{"formula": "LiInS2", "sg": "Pna21", "case": "(100) surface, 13.8 Å film", "xc": "DFT (LDA)", "calculated band gap [eV]": 1.63, "experiment": "bulk LiInS2 (Pna21): band gap = 3.57 eV (298 K)"}